{"formula": "tetragonal SnCd2Se4", "sg": "No. 121", "case": "Sb substituting for Se, 1 out of 20", "xc": "HSE06", "lattice constant a [Å]": 6.174, "lattice constant c [Å]": 11.32, "mean distance from the doped site to its 3 nearest neighbours [Å]": 2.799, "change in volume per atom [%]": 1.240}
{"formula": "rhombohedral PrCsS2", "sg": "No. 166", "case": "(11-20)-oriented surface, t_film = 4.2 Å", "xc": "r2SCAN", "net moment [μB/atom]": 0.5}